First-principles data

At the PET-OMat-S (machine-learned potential) level, Hf substituting for Sc in ScIrAu2 (space group P4/mmm) (1 in 8) shows a substitution energy E_sub of 0.28 eV.
At the DFT (LDA) level, MgZn3Se2Te2 (space group Cm) (remark: doubtful: it includes the strain energy of another functional's geometry) shows a ΔE_f of -0.59 eV/atom.
According to r2SCAN+rVV10, the neutral germanium vacancy (V_Ge) in lanthanum aluminum germanide LaAl3Ge2 (space group P6_3/mmc) (simulation box of 48 atoms) has a DOS near E_F (about ±0.4 eV) of 0.401 states/eV per atom.
According to r2SCAN+D3(BJ), a neutral yttrium-on-gold antisite (Y_Au) (site 2 of 2) in intermetallic YRhAu2 (space group I-4m2) (simulation box of 32 atoms) has a DOS near E_F (about ±0.4 eV) of 0.389 states/eV per atom.
At the DFT-PBEsol level, Hf substituting for Ti in ZrTiPd (space group I4mm) (1 in 9) shows a DOS near E_F (about ±0.4 eV) of 0.799 states/eV per atom.
At the rVV10 level, an isolated sheet of tungsten molybdenum sulfide WMo4S10 (space group Cm) (1 ML) shows an energy of cleavage of 0.46 J/m2.
At the DFT-PBEsol level, a neutral W-on-Nb antisite (site 3 of 3) in a sheet of Nb3WSe8 (36-atom cell) shows an E_vac − E_F of 5.49 eV.
According to BLYP, Br substituting for O in rutile TiO2 (space group P42/mnm) (6.25% Br) has a total spin moment m_s of the cell of 0.946 μ_B and a highest spin magnetic moment among all atomic sites of 0.212 μ_B.
At the DFT-PBEsol level, the (0 0 1) face of sodium tin selenide Na4SnSe4 (space group P-42_1c) (t_film = 7.3 Å) shows a surface formation energy of 0.33 J/m2.
According to DFT-PBEsol, BaPdCuSi (space group R3m) has a calculated bandgap of 0.00 eV.
According to r2SCAN+rVV10, bismuth-site tin (Sn_Bi) (site 2 of 3) in AgBi3O4Br2 (space group Amm2) (1 in every 9 substituted) has a substitution energy E_sub of 0.45 eV.
At the DFT (r2SCAN) level, the neutral oxygen vacancy (V_O) in lead niobium oxide PbNbO3 (space group Pm-3m) (40-atom cell, μ_i = μ_i(pure element)) shows a defect formation energy of 4.46 eV.
At the DFT-PBEsol level, the yttrium copper oxide YCu2O4 (space group I4_1/a) shows a magnetic moment of 0.12 μB/atom.
At the r2SCAN+D3(BJ) level, Cl substituting for S in In4Se3S (space group P63mc) (1 in 6) shows a substitution energy E_sub of 0.89 eV.
According to DFT (LDA), the (1 0 0) face of calcium molybdenum oxide Ca2MoO5 (space group C2) (t_film = 12.9 Å) has a conduction band minimum below the vacuum level of 2.91 eV.
According to SCAN, oxygen-site sulfur (S_O) in Li2O (lithium oxide) (space group P4_2/mnm) (1 in every 8 substituted) (remark: doubtful: it includes the strain energy of another functional's geometry) has a substitution energy E_sub of 2.60 eV.
At the hybrid DFT (HSE06) level, Ni substituting for Al (6-fold site) in Al2SiO5 (space group Pnnm) (1 in 8) shows a cell length a of 7.822 Å, a lattice parameter b of 7.916 Å, a unit cell dimension c of 5.556 Å, a mean dopant–neighbour distance over the 6 closest atoms of 1.976 Å and a volume change per atom of 0.655 %.
At the DFT (r2SCAN) level, the (1 0 0) face of Pb2FeTaO6 (lead iron tantalate) (space group I4/m) (t_film = 5.6 Å) (remark: not the ground state) shows a highest spin magnetic moment among all atomic sites of 3.825 μ_B.
At the hybrid DFT (HSE06) level, Al4PSb3 (space group R3m) shows a calculated max. energy gap near E_F of 0.954 eV and a calculated highest occupied to lowest unoccupied eigenvalue gap of 0.954 eV.
According to r2SCAN+D3(BJ)-ATM, an intermetallic MoPt5Cu4(1 1 0) slab (space group P4/mmm) (t_film = 7.8 Å) has a DOS near E_F (about ±0.2 eV) of 0.694 states/eV per atom.
At the HSE12s level, a neutral indium-on-strontium antisite (In_Sr) in intermetallic Sr2Mg5In3 (space group P-4m2) (simulation box of 30 atoms) shows a DOS near E_F (about ±0.4 eV) of 0.408 states/eV per atom.
At the PBEsol+DMFT level, the (0 1 0) face of strontium rhodium boride SrRh2B2 (space group Fddd) (t_film = 7.0 Å) shows a largest persistent d-electron local moment in the paramagnet of 0.040 μ_B, a maximum short-time (τ = 0) d-shell moment of 1.210 μ_B and a ratio of the quasiparticle effective mass to the band mass of 1.037.
According to WC, Al (aluminum) (space group I4/mmm) has a DOS near E_F (about ±0.4 eV) of 0.388 states/eV per atom.
According to hybrid DFT (HSE06), tellurium-site bismuth (Bi_Te) in Ba6S5Te (space group C2/m) (1 in every 4 substituted) has a cell length a of 8.016 Å, a lattice parameter b of 13.88 Å, a unit cell dimension c of 7.963 Å, a mean dopant–neighbour distance over the 6 closest atoms of 3.441 Å and a volume change per atom of 0.344 %.
According to DFT (r2SCAN), cadmium-site gold (Au_Cd) in beryllium cadmium telluride BeCd4Te5 (space group I-4) (1 in every 12 substituted) has a substitution energy E_sub of 1.73 eV.
At the DD-RSH-CAM level, oxygen-site sulfur (S_O) (site 2 of 4) in scandium zinc oxide Sc2ZnO4 (space group R3m) (1 in every 16 substituted) shows a calculated max. energy gap near E_F of 5.335 eV and a calculated highest occupied to lowest unoccupied eigenvalue gap of 5.335 eV.
According to r2SCAN+rVV10, KGeTe3 (space group P-1) has a ΔE_f of -0.47 eV/atom.
At the DFT-PBEsol level, iron-site nickel (Ni_Fe) (next to 6 Al and 2 Ga) in intermetallic Fe4GaAl3 (space group Pmmm) (1 in every 16 substituted) shows a substitution energy E_sub of -0.75 eV.
At the HISS level, a (001)-oriented slab of Ni3P (trinickel phosphide) (approx. thickness 10 Å, Pt instead of the outermost Ni) shows a calculated bandgap of 0.00 eV.
According to SevenNet-0 (machine-learned potential), V2CrB6 (space group P6/mmm) has a lowest zone-center optical phonon frequency (negative if imaginary) of 80.55 cm-1.
According to DFT (r2SCAN), BeMg2SeS2 (space group Cm) (remark: doubtful) has an electron effective mass of 0.42 m₀.
According to vdW-DF-cx, the strontium iridium tin antimonide SrIr2SnSb (space group P4/nmm) has a calculated bandgap of 0.00 eV.